DFT results

compound & system & method & remark & energy of the transition state with respect to the neutral dangling bond plus free H2O [eV] \\
\hline
Si dangling bond backed by C_2O in the interface region of SiO2 on the 3C-SiC(001) substrate & 0.8 Å into the 3C-SiC from interface 1, total charge 0, reaction: Si• + H2O → Si-OH + H & HISS & one path at one site in one model; the bonds that change differ from those named; a higher saddle may be missing; not checked against measurements & 2.44 \\